DFT results

We ran DFT-PBE on rhombohedral NiZnSe2 (No. 166) ((0001) in-plane biaxial strain of -2.4%, no out-of-plane cell relaxation) (remark: without LO-TO splitting) and found that its highest zone-center phonon frequency is 214 cm⁻¹.
When monoclinic Pb7SSe3Te3 (No. 8) is calculated with DFT-PBEsol, the calculated smallest direct gap is 0.278 eV.